compound  method  Cu-C distance (reacting bond in the first reactant) [Å]  Cu-C Mayer bond order (reacting bond in the first reactant)  Hirshfeld charge on the Cu in the first reactant [e]  H-I distance (reacting bond in the second reactant) [Å]  H-I Mayer bond order (reacting bond in the second reactant)
gas-phase protolysis Cu(P(CH3)3)Cp + HI → Cu(P(CH3)3)I + CpH  ωB97X-D3(BJ)  2.22  1.34  0.28  1.61  0.99